Simulation summary

compound & space group & system & method & remark & result & experiment \\
\hline
TaW$_{3}$ & Ama2, orthorhombic & - & r2SCAN & - & cell volume per atom 17 Å³ per atom & - \\
Y6Al2N & Fm-3m & - & r2SCAN & doubtful: two programs disagree under PBEsol & intrinsic resistivity at 300 K 90 μΩ·cm & - \\
ZrAuZn4 & P6/mmm & - & PET-OMAD-S (machine-learned potential) & without LO-TO splitting & ω$_{max}$(Γ) 228 cm-1 & - \\
LuMgNO & Pmc2$_{1}$, orthorhombic & in the MgLaNO lattice & r2SCAN+D3(BJ)-ATM & - & static dielectric constant κ 11 & - \\
MgGd3O & R-3m & - & r2SCAN & - & cell volume per atom 23 Å³ per atom & - \\
zinc-blende CdS & F-43m & -1.5% uniaxial strain along [111] & vdW-DF2 & - & computed band gap 0.6 eV & unstrained CdS (sphalerite, F-43m): band gap 2.42 eV (298 K) \\
BiYNa$_{2}$TeSe$_{3}$ & Pm, monoclinic & - & LDA & doubtful & reciprocal of the direction-averaged inverse hole effective mass 0.852 m₀ & - \\
HgCdMgSe$_{3}$ & Cm, monoclinic & - & HSEsol & - & computed minimum direct band gap 1.406 eV & - \\